DFT results

Q: What does evGW@r2SCAN give for MgCdZn2Te4 (space group Amm2)?
A: The theoretical direct gap E_g,dir is 2.592 eV.

Task: estimate the HISS result for ordered SnS1.75Se0.25 (space group #8).
Answer: theoretical direct gap E_g,dir 2.066 eV